First-principles data

InGaZnO₄ (amorphous, low density, 5.24 g/cm³), O atom (bonded to 1 In and 2 Zn at 1.91 to 2.11 Å), non-defective cell, melt-quench realization 3; LAK on r²SCAN geometries (remark: such values missed their lab check; a learned potential made the glass); NQCC C_Q for ¹⁷O 1.74 MHz
a-Ga-Zn-O (cation ratio Ga:Zn = 1:1), O atom (bonded to 2 Ga and 1 Zn; 3.82 Å from the defect) at interstitial H (charge -1; as a hydroxyl; nearest metals Zn at 2.3 Å, Ga at 2.3 Å, Ga at 2.5 Å, Ga at 3.2 Å and Zn at 3.3 Å); HSE06 on r²SCAN geometries (remark: such values missed their lab check; a learned potential made the glass; it may ionize in a larger cell; metals trap two of the electrons, and in HSE06 such forms are almost never as stable as charge +1; includes a lasting rearrangement of the glass); NQCC C_Q for ¹⁷O 4.43 MHz
amorphous In-Zn oxide (In:Zn = 1:3), O atom (bonded to 2 In and 2 Zn; 3.09 Å from the defect) at an O vacancy holding one H (charge -1; as H on metal; the missing O was bonded to 1 In and 3 Zn; nearest metals In at 1.4 Å, Zn at 1.8 Å, Zn at 2.1 Å, Zn at 2.7 Å and Zn at 3.3 Å); HSE06 on r²SCAN geometries (remark: such values missed their lab check; a learned potential made the glass; it may ionize in a larger cell; metals trap two of the electrons, and in HSE06 such forms are almost never as stable as charge +1; the sign means little, as η is near 1); NQCC C_Q for ¹⁷O -1.64 MHz
amorphous In-Ga-Zn-O (In:Ga:Zn = 3:1:2), O atom (bonded to 3 In and 1 Zn; 3.89 Å from the defect) at interstitial H (charge -1; as H on metal; nearest metals In at 1.7 Å, Zn at 2.4 Å, Zn at 2.4 Å, Zn at 2.5 Å and In at 2.8 Å); HSE06 on r²SCAN geometries (remark: such values missed their lab check; a learned potential made the glass; usually not the lowest form at this charge); NQCC C_Q for ¹⁷O 1.39 MHz
amorphous In-Ga-Zn oxide (In:Ga:Zn = 2:1:1), O atom (bonded to 1 In, 1 Ga and 1 Zn at 1.92 to 2.08 Å), defect-free, quenched sample 3; r²SCAN with semicore states (remark: such values missed their lab check; a learned potential made the glass); NQCC C_Q for ¹⁷O 4.43 MHz
a-In-Zn-O (cation ratio In:Zn = 2:1), O atom (bonded to 4 In at 2.09 to 2.17 Å), non-defective cell, melt-quench realization 2; LAK on r²SCAN geometries (remark: such values missed their lab check; a learned potential made the glass); NQCC C_Q for ¹⁷O 0.73 MHz
amorphous In-Ga-Zn-O (In:Ga:Zn = 4:2:3), O atom (bonded to 1 In, 1 Ga and 1 Zn at 1.82 to 2.09 Å), non-defective cell, melt-quench realization 4; r2SCAN (remark: such values missed their lab check; a learned potential made the glass); NQCC C_Q for ¹⁷O 5.43 MHz; electric-field-gradient (EFG) asymmetry η 0.68
amorphous In-Ga-Zn oxide (In:Ga:Zn = 1:1:2), O atom (bonded to 2 In and 2 Zn; 2.92 Å from the defect) at an O vacancy holding two H (charge +2; as one H on metal and a hydroxyl; the missing O was bonded to 1 In and 3 Zn; nearest metals Zn at 2.0 Å, Zn at 2.0 Å, In at 2.1 Å, Zn at 2.4 Å and Zn at 3.6 Å); r2SCAN (remark: such values missed their lab check; a learned potential made the glass); NQCC C_Q for ¹⁷O -3.33 MHz; electric-field-gradient (EFG) asymmetry η 0.69
amorphous In-Ga-Zn-O (In:Ga:Zn = 10:1:1), O atom (bonded to 4 In; 3.75 Å from the defect) at interstitial H (charge -1; as a hydroxyl; nearest metals In at 2.6 Å, In at 2.7 Å, In at 2.7 Å, In at 2.8 Å and In at 2.9 Å); LAK on r²SCAN geometries (remark: such values missed their lab check; a learned potential made the glass; it may ionize in a larger cell; metals trap two of the electrons, and in HSE06 such forms are almost never as stable as charge +1; the sign means little, as η is near 1); NQCC C_Q for ¹⁷O 1.75 MHz
a-In-Ga-O (cation ratio In:Ga = 1:1), O atom (bonded to 3 In and 1 Ga; to 4 In and 1 Ga without the defect; 3.08 Å from the defect) at an O vacancy (charge 0; the missing O was bonded to 4 In; nearest metals In at 1.7 Å, In at 2.1 Å, In at 2.5 Å, In at 2.6 Å and Ga at 3.8 Å); HSE06 on r²SCAN geometries (remark: such values missed their lab check; a learned potential made the glass; includes a lasting rearrangement of the glass; the sign means little, as η is near 1); NQCC C_Q for ¹⁷O 1.68 MHz
a-In-Ga-O (cation ratio In:Ga = 1:2), O atom (bonded to 3 Ga; to 1 In and 3 Ga without the defect; 2.65 Å from the defect) at an O vacancy (charge 0; the missing O was bonded to 1 In and 3 Ga; nearest metals In at 1.8 Å, Ga at 1.9 Å, Ga at 2.3 Å, Ga at 2.3 Å and Ga at 3.2 Å); LAK on r²SCAN geometries (remark: such values missed their lab check; a learned potential made the glass); NQCC C_Q for ¹⁷O 4.14 MHz
a-In-Ga-O (cation ratio In:Ga = 1:5), O atom (bonded to 1 In and 2 Ga; 2.67 Å from the defect) at an O vacancy holding one H (charge +1; as H on metal; the missing O was bonded to 3 Ga; nearest metals Ga at 1.8 Å, Ga at 1.8 Å, Ga at 2.2 Å, Ga at 3.5 Å and Ga at 3.9 Å); r2SCAN (remark: such values missed their lab check; a learned potential made the glass); NQCC C_Q for ¹⁷O 5.68 MHz; electric-field-gradient (EFG) asymmetry η 0.77
a-In-Zn-O (cation ratio In:Zn = 1:2), O atom (bonded to 2 In and 1 Zn; to 2 In and 2 Zn without the defect; 3.53 Å from the defect) at interstitial H (charge -1; as H on metal; nearest metals Zn at 1.6 Å, In at 2.3 Å, In at 2.5 Å, Zn at 2.8 Å and In at 3.1 Å); r2SCAN (remark: such values missed their lab check; a learned potential made the glass; the structure isn't a minimum in HSE06; usually not the lowest form at this charge; includes a lasting rearrangement of the glass); NQCC C_Q for ¹⁷O 3.25 MHz; electric-field-gradient (EFG) asymmetry η 0.36
amorphous In-Ga-Zn-O (In:Ga:Zn = 2:2:1), O atom (bonded to 3 In and 1 Ga at 1.88 to 2.48 Å), non-defective cell, melt-quench realization 3; r²SCAN with semicore states (remark: such values missed their lab check; a learned potential made the glass); NQCC C_Q for ¹⁷O 3.08 MHz
amorphous In-Ga-Zn-O (In:Ga:Zn = 1:1:4), O atom (bonded to 4 Zn; 3.50 Å from the defect) at interstitial H (charge -1; as H on metal; nearest metals In at 1.8 Å, In at 2.0 Å, Zn at 3.0 Å, Zn at 3.0 Å and Zn at 3.2 Å); LAK on r²SCAN geometries (remark: such values missed their lab check; a learned potential made the glass; usually not the lowest form at this charge; includes a lasting rearrangement of the glass); NQCC C_Q for ¹⁷O 0.86 MHz
amorphous In-Ga-Zn-O (In:Ga:Zn = 1:2:1), O atom (bonded to 3 Ga at 1.85 to 1.92 Å), non-defective cell, melt-quench realization 2; LAK on r²SCAN geometries (remark: such values missed their lab check; a learned potential made the glass); NQCC C_Q for ¹⁷O 3.89 MHz
amorphous In-Ga-Zn-O (In:Ga:Zn = 2:1:2), O atom (bonded to 2 In and 2 Zn; 3.44 Å from the defect) at interstitial H (charge -1; as a hydroxyl; nearest metals In at 2.6 Å, Zn at 2.7 Å, In at 2.7 Å, In at 2.7 Å and In at 2.8 Å); r2SCAN (remark: such values missed their lab check; a learned potential made the glass; it may ionize in a larger cell; metals trap two of the electrons, and in HSE06 such forms are almost never as stable as charge +1; includes a lasting rearrangement of the glass); NQCC C_Q for ¹⁷O -1.60 MHz; electric-field-gradient (EFG) asymmetry η 0.87
amorphous In-Ga-Zn-O (In:Ga:Zn = 5:1:3), O atom (bonded to 1 In, 1 Ga and 1 Zn at 1.83 to 2.12 Å), non-defective cell, melt-quench realization 2; HSE06 on r²SCAN geometries (remark: such values missed their lab check; a learned potential made the glass); NQCC C_Q for ¹⁷O 4.74 MHz
amorphous Ga-Zn oxide (Ga:Zn = 1:5), O atom (bonded to 4 Zn; 3.18 Å from the defect) at an O vacancy (charge 0; the missing O was bonded to 1 Ga and 2 Zn; nearest metals Ga at 1.6 Å, Zn at 1.7 Å, Zn at 2.4 Å, Zn at 2.8 Å and Zn at 2.8 Å); LAK on r²SCAN geometries (remark: such values missed their lab check; a learned potential made the glass); NQCC C_Q for ¹⁷O 1.36 MHz
a-Ga-Zn-O (cation ratio Ga:Zn = 5:1), O atom (bonded to 2 Ga and 1 Zn; 2.82 Å from the defect) at an O vacancy (charge 0; the missing O was bonded to 3 Ga; nearest metals Ga at 1.5 Å, Ga at 1.9 Å, Ga at 2.5 Å, Ga at 3.1 Å and Ga at 3.5 Å); HSE06 on r²SCAN geometries (remark: such values missed their lab check; a learned potential made the glass); NQCC C_Q for ¹⁷O 5.26 MHz
a-In-Ga-O (cation ratio In:Ga = 3:1), O atom (bonded to 2 In and 2 Ga at 1.86 to 2.20 Å), non-defective cell, melt-quench realization 3; HSE06 on r²SCAN geometries (remark: such values missed their lab check; a learned potential made the glass); NQCC C_Q for ¹⁷O 1.99 MHz
amorphous In-Ga-Zn oxide (In:Ga:Zn = 3:2:1), O atom (bonded to 4 In; 3.96 Å from the defect) at an O vacancy holding one H (charge -1; as H on metal; the missing O was bonded to 2 In, 1 Ga and 1 Zn; nearest metals Ga at 2.1 Å, In at 2.1 Å, Zn at 2.4 Å, In at 2.5 Å and In at 3.6 Å); HSE06 on r²SCAN geometries (remark: such values missed their lab check; a learned potential made the glass; metals trap two of the electrons, and in HSE06 such forms are almost never as stable as charge +1; includes a lasting rearrangement of the glass); NQCC C_Q for ¹⁷O -2.28 MHz
amorphous-phase Ga₂O₃, O atom (bonded to 4 Ga; 3.27 Å from the defect) at an O vacancy (charge +2; the missing O was bonded to 3 Ga; nearest metals Ga at 1.7 Å, Ga at 2.0 Å, Ga at 2.0 Å, Ga at 3.0 Å and Ga at 3.5 Å); HSE06 on r²SCAN geometries (remark: such values missed their lab check; a learned potential made the glass; includes a lasting rearrangement of the glass); NQCC C_Q for ¹⁷O 3.48 MHz
amorphous In-Ga-Zn-O (In:Ga:Zn = 1:3:2), O atom (bonded to 1 In, 1 Ga and 1 Zn at 1.78 to 2.12 Å), non-defective cell, melt-quench realization 2; LAK on r²SCAN geometries (remark: such values missed their lab check; a learned potential made the glass); NQCC C_Q for ¹⁷O 4.26 MHz